Simulation summary

Within PET-OMAD-S (machine-learned potential), AuGaNCl in R3m (remark: without LO-TO splitting) is found to have a maximum zone-center phonon frequency (no LO-TO splitting) of 615 cm-1.
AgCuS in Cmcm (-3.6% biaxial strain in the (010) plane) was studied in PBEsol+D3(BJ) (remark: doubtful: it relaxed to a cell whose proportions differ from the given one's by over 8%; without LO-TO splitting), where its maximum zone-center phonon frequency (no LO-TO splitting) equals 330 cm-1.
trigonal ordered Mg₀.₅Zn₀.₅Se in P3m1 ([1-100] axis strained uniaxially by -1%) was studied in MACE-MPA-0 (machine-learned potential) (remark: without LO-TO splitting), where its maximum zone-center phonon frequency (no LO-TO splitting) equals 274 cm-1.
Within PBEsol, rhombohedral ordered AlP₀.₅As₀.₅ in R3m (remark: without LO-TO splitting) is found to have a maximum zone-center phonon frequency (no LO-TO splitting) of 416 cm-1.